As2CsMg4P in P4/mmm, tetragonal, +1% equibiaxial strain in (100)
functional: DFT-LDA
lowest zone-centre optic mode frequency (negative when imaginary): 41.22 cm^-1

C3Ca2N6Zn in C2/m, monoclinic, P = 16 GPa
functional: GGA-PBEsol
lowest zone-centre optic mode frequency (negative when imaginary): 10.74 cm^-1